Within DFT-PBE, Be2AlNi3 (P-3m1) is found to have an ωp ∥ c of 6.684 eV, a bulk resistivity × MFP, directional mean of 6.858 10⁻¹⁶ Ω m², a ρλ perpendicular to the c-axis of 7.050 10⁻¹⁶ Ω m², a ρλ figure of merit for c-axis transport of 6.504 10⁻¹⁶ Ω m², a BeNi–AlNi mixing energy (Pm-3m endmembers as reference) of 57.36 meV atom⁻¹ and a Poisson's ratio (Hill) of 0.368. Within DFT-PBEsol, Hf2AlRu3 (P-3m1) is found to have an ωp ∥ c of 4.822 eV, a bulk resistivity × MFP, directional mean of 15.94 10⁻¹⁶ Ω m², a ρλ perpendicular to the c-axis of 18.71 10⁻¹⁶ Ω m², a ρλ figure of merit for c-axis transport of 12.31 10⁻¹⁶ Ω m², a HfRu–AlRu mixing energy (Pm-3m endmembers as reference) of -35.46 meV atom⁻¹ and a Poisson's ratio (Hill) of 0.299.